{"formula": "surface reaction Co(CO)2(NO)_ads → Co(CO)2_ads + NO_ads at the Co/Si-terminated (100) surface of CoSi", "xc": "r²SCAN+rVV10//rev-vdW-DF2", "remark": "this method puts whole depositions too far uphill; the slab's lower magnetic state isn't used", "reaction energy (each species adsorbed separately) [eV]": -0.02}
{"formula": "amorphous-phase Ga2O3", "case": "O atom (bonded to 3 Ga; to 4 Ga without the defect; 2.62 Å from the defect) at interstitial H (charge -1; as H on metal; nearest metals Ga at 1.6 Å, Ga at 2.3 Å, Ga at 2.6 Å, Ga at 2.7 Å and Ga at 3.1 Å)", "xc": "DFT (r2SCAN)", "remark": "not checked against measurements; a learned potential made the glass; usually not the lowest form at this charge; includes a lasting rearrangement of the glass; without the cell's charged background, about 0.2 eV higher per unit of positive charge; with the core hole its sign may differ", "initial-state O 1s binding-energy shift (relative to its element's mean in the defect-free film) [eV]": 0.20, "initial-state O 1s binding-energy shift (relative to the same atom without the defect) [eV]": -0.46}
{"formula": "non-crystalline In-Zn oxide of metal composition In:Zn = 1:3", "case": "In atom (bonded to 5 O; to 6 O without the defect; 3.61 Å from the defect) at an O vacancy holding one H (charge -1; as H on metal; the missing O was bonded to 1 In and 3 Zn; nearest metals Zn at 1.5 Å, Zn at 2.0 Å, Zn at 2.1 Å, In at 2.1 Å and In at 3.5 Å)", "xc": "HSE06 on r²SCAN geometries", "remark": "such values missed their lab check, which had only other elements; a learned potential made the glass; it may ionize in a larger cell; metals trap two of the electrons, and in HSE06 such forms are almost never as stable as charge +1", "quadrupole coupling C_Q of ¹¹⁵In [MHz]": 302}
{"formula": "polar orthorhombic (Pca21) ZrO2 with Y on 6.25% of the cation sites and Nb on 6.25% of the cation sites", "case": "stress-free, one quasi-random Zr28Y2Nb2O64 cell, single domain, axis 1 the long one and 3 along the polarization as counted from fluorite", "xc": "r²SCAN+rVV10", "remark": "not checked against measurements", "elastic constant C44 [GPa]": 85, "elastic constant C55 [GPa]": 85, "elastic constant C66 [GPa]": 122}
{"formula": "lone Cu adatom on Cu(100) precovered with 0.25 ML of Cl", "xc": "r²SCAN+rVV10", "remark": "the added element's arrangement is assumed", "distance to the nearest Cl atom (at its lowest site) [Å]": 2.17, "height above the clean surface's outermost atom (at its lowest site) [Å]": 0.18, "Bader charge (at its lowest site) [e]": 0.50, "magnitude of its Hirshfeld spin moment (at its lowest site) [μB]": 0.00}
{"formula": "CH2OH(a) → HCHO(a) + H(a) on NiAl(110)-Al/Ni", "xc": "RPBE//rev-vdW-DF2", "activation barrier from the adsorbed reactant [eV]": 0.61}
{"formula": "zinc blende SiC", "case": "Ir replacing Si, defect charge +1, concentration 1e20 cm⁻³, carrier-phonon scattering not included", "xc": "HSE06 (partly with r²SCAN force constants) + T-matrix and Boltzmann transport", "remark": "the same calculation in r2SCAN missed its lab check on dopants that give free carriers; the defect's scattering is probably a little low; from a small supercell, whose images affect the defect strongly", "mean phonon-defect scattering rate from the force-constant change alone (2 THz) [ns⁻¹]": 0.029, "mean phonon-defect scattering rate from the force-constant change alone (3 THz) [ns⁻¹]": 0.17, "mean phonon-defect scattering rate from the force-constant change alone (4 THz) [ns⁻¹]": 0.62, "mean phonon-defect scattering rate from the force-constant change alone (6 THz) [ns⁻¹]": 6.0, "mean phonon-defect scattering rate from the force-constant change alone (8 THz) [ns⁻¹]": 97, "mean phonon-defect scattering rate from the force-constant change alone (12 THz) [ns⁻¹]": 46}
{"formula": "interstitial H in amorphous In-Zn-O with an In/Zn atomic ratio of 1/5", "xc": "hybrid DFT (HSE06)", "remark": "a learned potential made the glass; probably too shallow; leaves out levels buried in the valence band", "standard deviation over sites of the filled Kohn-Sham level of H (charge -1) [eV]": 0.21}
{"formula": "gas-phase dissociation CuH(acac)⁻ → CuH + acac⁻", "case": "acac: acetylacetonato", "xc": "ωB97M-V//ωB97X-D3(BJ)", "remark": "not checked against measurements; the double hybrid and the other functionals disagree", "dissociation energy at 0 K [eV]": 1.75}
{"formula": "amorphous In-Ga-Zn oxide (In:Ga:Zn = 3:1:1)", "case": "O atom (bonded to 3 In and 1 Zn; 3.62 Å from the defect) at an O vacancy (charge 0; the missing O was bonded to 2 In and 2 Zn; nearest metals In at 1.8 Å, Zn at 2.0 Å, Zn at 2.1 Å, In at 2.4 Å and Zn at 3.2 Å)", "xc": "DFT (r2SCAN)", "remark": "such values missed their lab check; a learned potential made the glass", "quadrupole coupling C_Q of ¹⁷O [MHz]": 1.88, "field-gradient asymmetry η": 0.71}
{"formula": "YAG (Y3Al5O12)", "case": "Mg replacing Y", "xc": "DD-RSH-CAM", "remark": "the carriers may be the host's own; a charge may not be stable; the host's gap may be too wide; this method missed its lab check", "transition level above valence band (+1/0) [eV]": 1.86, "transition level below conduction band (+1/0) [eV]": 6.22}
{"formula": "the reaction cyclo[CH2CH2CH2CHCH2CH2CHCH]* → cod* + H* on Ir(211)", "case": "cod: 1,5-cyclooctadiene", "xc": "optB88-vdW//rev-vdW-DF2", "remark": "the same calculation in rev-vdW-DF2 missed its lab check", "activation barrier from the adsorbed reactant [eV]": 0.27}
{"formula": "LiNbO3", "sg": "R3c", "case": "LiNbO3-type phase, under pure shear stress on (0001) along [-1100]", "xc": "DFT (r2SCAN)", "stiffness of the softest long-wavelength acoustic wave (at 17.5% shear strain) [GPa]": 5.7}
{"formula": "reaction Ru(dmpd)* + O* → Ru(CH3C(CH)CHC(CH2)CH3)* + OH* on Ru(0001)", "case": "dmpd: 2,4-dimethylpentadienyl", "xc": "rev-vdW-DF2", "remark": "this method missed its lab check", "activation barrier from the separately adsorbed reactants [eV]": 1.88}
{"formula": "a-InGaZnO (In:Ga:Zn = 1:3:6)", "case": "Zn atom (with a share of the trapped electrons; neighbours O at 1.94, 2.02 and 2.49 Å; nearest metal Zn at 2.49 Å; 4.71 Å from the defect) at an O vacancy holding one H (charge -1; as H on metal; the missing O was bonded to 1 In and 2 Zn; nearest metals Zn at 1.8 Å, In at 2.1 Å, Zn at 2.8 Å, Zn at 2.8 Å and Zn at 3.0 Å)", "xc": "HSE06 ΔSCF on r²SCAN geometries", "remark": "not checked against measurements; a learned potential made the glass; it may ionize in a larger cell; metals trap two of the electrons, and in HSE06 such forms are almost never as stable as charge +1; without the cell's charged background, about 0.2 eV higher per unit of positive charge", "core-level Zn 2p binding-energy shift (relative to its element's mean in the defect-free film) [eV]": -0.42}
{"formula": "gaseous Zr(CH3O)(MeCp)2(CH3)", "case": "10 Pa diluted in 100 Pa N2", "xc": "unimolecular rate theory on PBE0-D3(BJ)", "remark": "the same calculation in ωB97M-V missed its lab check on main-group rates", "log10 of the total one-step unimolecular decomposition rate in s⁻¹ (100 °C)": -6.3, "log10 of the total one-step unimolecular decomposition rate in s⁻¹ (200 °C)": -2.4, "log10 of the total one-step unimolecular decomposition rate in s⁻¹ (300 °C)": 0.2, "log10 of the total one-step unimolecular decomposition rate in s⁻¹ (400 °C)": 2.0, "temperature at which the total one-step unimolecular decomposition rate reaches 0.01 s⁻¹ [°C]": 210}